{"formula": "low-density a-InGaZnO4 model with ρ = 5.53 g·cm⁻³", "case": "O atom (bonded to 1 In, 1 Ga and 1 Zn; to 1 In, 1 Ga and 2 Zn without the defect; 2.81 Å from the defect) at interstitial H (charge -1; as H on metal; nearest metals Ga at 1.6 Å, In at 2.5 Å, In at 2.5 Å, Zn at 2.6 Å and Ga at 2.6 Å)", "xc": "HSE06 on r²SCAN geometries", "remark": "such values missed their lab check; a learned potential made the glass; usually not the lowest form at this charge", "oxygen-17 quadrupolar coupling C_Q [MHz]": 5.03}